Simulation summary

PBEsol predicts that a neutral Ir-on-Ni antisite (next to 1 Ir and 11 Ni) in IrNi8 [I4/mmm] (27-atom cell) has a density of states within about 0.4 eV of the Fermi energy of 1.492 states/eV per atom, a spin polarization P close to the Fermi level of -35.83 % and a maximum site-projected spin moment of 0.716 μB.
HSE06 predicts that Ga substituting for Ge (site 1 of 3) in Pt2Ni12Ge7 [P-6] (1 in 14) has a density of states within about 0.4 eV of the Fermi energy of 0.292 states/eV per atom.
PBEsol predicts that monoclinic Ba6IrO2 [C2/m, no. 12] has a density of states within about 0.4 eV of the Fermi energy of 0.667 states/eV per atom.
r2SCAN+rVV10 gives Co incorporated on the Ni sublattice in monoclinic Mg3Ni4P4 [C2/m, no. 12] (1 out of 12) a density of states within about 0.4 eV of the Fermi energy of 0.403 states/eV per atom.
PBEsol gives a neutral B interstitial in Au2Cu4Sn3Bi3 [P3m1] (36-atom cell) a density of states within about 0.4 eV of the Fermi energy of 0.376 states/eV per atom.
LDA predicts that Re substituting for Mo in TiWMo2Co12 [P-6m2] (1 in 6) has a density of states within about 0.4 eV of the Fermi energy of 0.976 states/eV per atom.
PBEsol predicts that a neutral Y vacancy in YRh2NiSi2 [Imma] (36-atom cell) has a density of states within about 0.4 eV of the Fermi energy of 0.365 states/eV per atom.
vdW-DF2 gives rhombohedral SrNiSi2 [R-3m, no. 166] a density of states within about 0.4 eV of the Fermi energy of 0.353 states/eV per atom.